First-principles data

MoRu intermetallic [R-3m] by r2SCAN -> mean density of states in a window of roughly ±0.2 eV centred on E_F 0.978 states/eV per atom, average electron speed at the Fermi level 5.751 10⁵ m/s
ScInN2 [R-3m] by PBEsol -> θ_D^el 594.7 K
B2NP [P-3m1] by rev-vdW-DF2 -> V/N 7.8 A^3/atom
Eu2Ru3Ge2Si3 [Ibam] by PBE+U -> V/N 17.8 A^3/atom
SnSiO4 [I4_1/a] by PBEsol -> theoretical VBM–CBM gap 1.60 eV
In3GaPAs3 [Pmm2], +1.5% [100] uniaxial strain by PBEsol -> total energy per atom referenced to zero strain 1.238 meV/atom, uniaxial stress (+ tensile, − compressive) 1.095 GPa
HfZr3S8 [Cmmm] by SevenNet-0 (machine-learned potential) -> V/N 20.4 A^3/atom
gallium aluminum phosphide GaAlP2 [R3m] by GFN1-xTB (tight binding) -> shear modulus (VRH average) 38.17 GPa, E_VRH 96.65 GPa, stiffness matrix element C11 127.4 GPa, stiffness matrix element C12 44.36 GPa, stiffness matrix element C13 35.64 GPa, stiffness matrix element C33 133.8 GPa
GeSi2 [Imm2], +1.6% biaxial strain in the (001) plane by r2SCAN -> frequency of the lowest Γ-point optical mode (negative values denote imaginary frequencies) 108.8 cm^-1
indium vanadium carbide InVC2 [P3m1], +1% [0001] uniaxial strain by PBE -> mean transverse strain ε_trans -0.227 %
CsRbF2 [R-3m] by PBE -> incompressibility 23 GPa
NbMnCoAl intermetallic [F-43m] by LDA -> V/N 12.4 A^3/atom